DFT results

crystal	symmetry	case	method	cell volume per atom [Å^3/atom]
triclinic C8H6IN	P-1	-	HSE06+D3	12.5
monoclinic Ba2 O6 Sr1 W1	C2/m	+1.5% biaxial strain in the (010) plane	r2SCAN	16.2
monoclinic Pt1 S4 Zr1	P2/m	+1% biaxial strain in the (100) plane	r2SCAN+D3(BJ)	20.8
tetragonal B2 Fe5 Si1	I4/mcm	at 9 GPa	PBEsol	9.1